Q: What does HSE06@PBE give for ordered Sr0.5Ca0.5HfO3 (P4/mmm) (in the SrPbHf2O6 lattice)?
A: The computed band gap Eg is 5.48 eV.

Q: What does revPBE give for ordered Ta0.4Nb0.6C (Immm) (uniaxial strain ∥ [100]: +0.75%)?
A: The computed band gap Eg is 0.00 eV.